LAK ΔSCF on r²SCAN geometries gives an O atom (of a hydroxyl; neighbours Ga at 1.91 Å (which has 4 O), Ga at 2.05 Å (6 O), Ga at 2.30 Å (6 O); H at 0.976 Å; 0.98 Å from the defect) at interstitial H (charge +1; as a hydroxyl; nearest metals Ga at 2.3 Å, Ga at 2.4 Å, Ga at 2.7 Å, Ga at 2.7 Å and Ga at 3.0 Å) in Ga₂O₃ in the amorphous phase (remark: a learned potential made the glass; without the cell's charged background, about 0.2 eV higher per unit of positive charge) a ΔEB(O 1s) with respect to the pristine-film O average of 1.86 eV.
r²SCAN ΔSCF gives an O atom (neighbours Ga at 1.83 Å (which has 4 O), Ga at 1.86 Å (4 O), Ga at 1.99 Å (5 O); 2.38 Å from the defect) at an O vacancy holding one H (charge +1; as H on metal; the missing O was bonded to 3 Ga; nearest metals Ga at 1.7 Å, Ga at 2.3 Å, Ga at 2.5 Å, Ga at 2.9 Å and Ga at 3.3 Å) in Ga-Zn-O in the amorphous phase (Ga:Zn at. ratio 5:1) (remark: not checked against measurements; a learned potential made the glass; without the cell's charged background, about 0.2 eV higher per unit of positive charge) a ΔEB(O 1s) with respect to the pristine-film O average of 0.29 eV.
LAK ΔSCF on r²SCAN geometries gives an O atom (neighbours Ga at 1.86 Å (which has 5 O), Ga at 1.87 Å (5 O), Zn at 1.93 Å (4 O); 3.87 Å from the defect) at an O vacancy holding one H (charge +1; as H on metal; the missing O was bonded to 3 Ga; nearest metals Ga at 1.6 Å, Ga at 2.2 Å, Ga at 2.7 Å, Zn at 3.2 Å and Ga at 3.5 Å) in Ga-Zn-O in the amorphous phase (Ga:Zn at. ratio 2:1) (remark: not checked against measurements; a learned potential made the glass; without the cell's charged background, about 0.2 eV higher per unit of positive charge) a ΔEB(O 1s) with respect to the pristine-film O average of -0.17 eV.
HSE06 ΔSCF on r²SCAN geometries gives an O atom (neighbours Ga at 2.02 Å (which has 5 O), In at 2.11 Å (4 O), In at 2.14 Å (5 O); 2.54 Å from the defect) at an O vacancy (charge 0; the missing O was bonded to 2 In and 2 Ga; nearest metals Ga at 1.6 Å, In at 2.0 Å, In at 2.2 Å, Ga at 2.2 Å and Zn at 3.5 Å) in amorphous 2:3:1 indium-gallium-zinc oxide (remark: not checked against measurements; a learned potential made the glass) a ΔEB(O 1s) with respect to the pristine-film O average of -0.29 eV.